Calculated properties

formula & system & theory & remark & result \\
\hline
adsorbed Ir atom on Si-covered Ir(111) (Si coverage 16.5 nm⁻²) & simulation cell of 1.03 nm² in the surface plane & rev-vdW-DF2 & this method missed its lab check on clean surfaces; the surface itself rearranges; the layer has a lower arrangement that the search missed; the layer is metastable & ΔE_form vs. Ir(s) -0.76 eV; adsorption energy penalty vs. the clean surface (positive = weaker binding) -2.59 eV \\
CoSi2(111) without adsorbates, its outer trilayer consisting of one Co plane between two Si planes & O atom (bonded to C, and to Si of the surface) of intact adsorbed Mo(CO)6, surface coverage 0.91 nm⁻² & PBEsol ΔSCF on r2SCAN+rVV10 geometries & not checked against measurements; at best metastable, as a reacted form is lower & O 1s XPS chemical shift (work function of the adsorbate-free surface added) from O bound to C in gas-phase molybdenum hexacarbonyl -2.49 eV \\
atomic F adlayer on the Si-terminated ZrSi2(021) surface (c < a < b) & simulation cell of 0.92 nm² in the surface plane & optB88-vdW//rev-vdW-DF2 & not checked against measurements & average formation energy per adsorbate with respect to F2 gas, 1.1 adsorbates/nm² -4.23 eV \\
amorphous In-Ga-Zn-O (In:Ga:Zn = 1:3:2) & Ga atom (neighbours O at 1.83, 1.88, 1.95 and 2.07 Å; nearest metal Ga at 2.99 Å; 1.67 Å from the defect) at an O vacancy (charge +1; the missing O was bonded to 3 Ga; nearest metals Ga at 1.7 Å, Ga at 1.7 Å, Zn at 3.1 Å, Ga at 3.3 Å and Zn at 3.3 Å) & LAK on r2SCAN geometries & a learned potential made the glass; this form is never the stable one in HSE06 & s-orbital spin population in the atom's PAW sphere 0.013 electrons; atomic p spin population (PAW sphere) 0.024 electrons; local d spin magnetization in the PAW sphere 0.013 electrons \\
amorphous In-Ga-Zn-O (In:Ga:Zn = 4:1:1) & O atom (bonded to 2 In and 1 Ga; 3.84 Å from the defect) at interstitial H (charge -1; as H on metal; nearest metals Zn at 1.6 Å, In at 1.8 Å, In at 3.0 Å, Ga at 3.2 Å and In at 3.2 Å) & r2SCAN meta-GGA & such values missed their lab check; a learned potential made the glass; usually not the lowest form at this charge & nuclear quadrupole coupling constant C_Q of ¹⁷O 3.48 MHz; electric field gradient asymmetry parameter 0.54 \\
amorphous Ta2O5 surface with an OH density of 4.7 nm⁻² & reaction [C4H9S]* + MoCl5 → Cl* + [C4H9S]MoCl4 at a full inhibitor layer of butanethiol (bound by BuSH + OH* → C4H9S* + H2O; 3.1 per nm²), 1.27 nm² supercell, gas pressure 10 Pa & transition-state theory on optB88-vdW//r2SCAN+rVV10 & not checked against measurements; a higher saddle may lie on the way; from a constrained structure, not a true saddle; in the adsorbed product the ligand only bridges to the surface; one patch of a glass that a learned potential made; other bonds change too; the products lie above the transition state; the separated products may be too high; the slab has a lower form; with estimated vibrations & log10 of the site-normalized net reaction rate in s⁻¹ at 250 °C, with competing channels neglected 4.1; log10 of the site-normalized net reaction rate in s⁻¹ at 400 °C, with competing channels neglected 4.1; log10 of the site-normalized net reaction rate in s⁻¹ at 550 °C, with competing channels neglected 4.0 \\
unsupported (-111) nanosheet comprising 5 cationic layers of m-ZrO2 (P21/c) & in-plane lattice: relaxed, reference area: as cut, surfaces: bare & r2SCAN+rVV10 & not checked against measurements & avg. bond length (cation layer no. 1 from the surface, top/bottom avg.) 2.116 Å; avg. bond length (cation layer no. 2 from the surface, top/bottom avg.) 2.138 Å; avg. bond length (cation layer no. 3 from the surface, top/bottom avg.) 2.137 Å \\
gaseous ReCl5 & name: rhenium pentachloride & PBE0-D3(BJ)//ωB97X-D3(BJ) & the singlet is spin-contaminated, so the true gap is probably about twice this & ΔE(triplet → singlet) excluding zero-point energy 0.30 eV \\
an O vacancy near the interface of HfO2/SiO2 on Si(001) & 2.6 Å into the amorphous SiO2 from interface 3, the second interface of SiO2 with HfO2, at a site bonded to 1 Hf + 1 Si & HSE06 hybrid DFT & one site in one model; a metastable level; this method missed its lab check; includes rebonding & ΔQ between the relaxed geometries of charge states +2 and +1 16.9 amu^½ Å \\
(2×1)-reconstructed Si(100) surface with each dimer capped by one NH2 and one H and all NH2 on the same side of the row & band of the bend of NH bonded to two Si (mixed with the wag of NH2 bonded to Si; the lower in wavenumber of 2 such; one mode per cell) at the reacting site after the step N-H* + SiMe3(NMe2) → N-SiMe3* + HNMe2, lateral cell size 1.2 nm² & r2SCAN+rVV10 & the product may have lower forms & harmonic frequency 540 1/cm; harmonic frequency with H replaced by D 412 1/cm \\
β-Ga2O3(010) capped with amorphous SiO2 & Ga atom (bonded to 4 O at 1.76 to 1.94 Å; at the interface) in a stack & HSE06 ΔSCF & atoms' shifts narrowly missed their lab check; one small model of the interface & Ga 2p binding energy shift with respect to the average peak position within the β-Ga2O3 0.70 eV \\
Ru (single atom) / free-standing pristine 1L 1H-MoTe2 & at the top of the penetration barrier & r2SCAN+rVV10 & - & vertical distance from the sheet midplane 2.21 Å; q_Bader(Ru) -0.23 e; Hirshfeld moment on Ru 0.97 μB; net spin magnetization 2 μB; distance of closest approach between Ru and Mo atoms 2.33 Å; distance of closest approach between Ru and Te atoms 2.48 Å \\